Calculated properties

- AlCd (space group P-6m2, no. 187), (1,1) superlattice: HSE06 theoretical band gap Eg 0.00 eV